First-principles data

Task: estimate the LAK with a full core hole on r2SCAN geometries result for an O atom (neighbours Ga at 1.83 Å (which has 4 O), Zn at 1.94 Å (4 O), In at 2.08 Å (4 O)) in amorphous InGaZnO4 of low density (4.75 g/cm³) (defect-free, quenched sample 4, 1 eV broadening, energy scale calibrated to ZnO's measured peak) (remark: such values missed their lab check; a learned potential made the glass).
Answer: E_onset (O K-edge, σ = 0.25 Mb) 531.80 eV, normalized first moment of the O K-edge XAS spectrum over 528–548 eV 538.64 eV, energy of the 1st of 4 peaks in the oxygen K-edge X-ray absorption spectrum 533.2 eV, energy position of oxygen K-edge XANES peak 2 of 4 535.5 eV, energy of the 3rd of 4 absorption maxima at the oxygen K edge 538.7 eV and O K-edge NEXAFS peak position (4th of 4) 544.5 eV

Task: estimate the r2SCAN with a full core hole result for an O atom (neighbours Zn at 1.94 Å (which has 4 O), In at 2.09 Å (6 O), In at 2.15 Å (6 O), Zn at 2.17 Å (5 O)) in amorphous In-Ga-Zn oxide (In:Ga:Zn = 4:2:3) (defect-free, quenched sample 2, 1 eV broadening, energy scale calibrated to ZnO's measured peak) (remark: such values missed their lab check; a learned potential made the glass).
Answer: E_onset (O K-edge, σ = 0.25 Mb) 531.69 eV, normalized first moment of the O K-edge XAS spectrum over 528–548 eV 538.42 eV, energy of the 1st of 3 peaks in the oxygen K-edge X-ray absorption spectrum 533.8 eV, energy position of oxygen K-edge XANES peak 2 of 3 538.3 eV and energy of the 3rd of 3 absorption maxima at the oxygen K edge 540.4 eV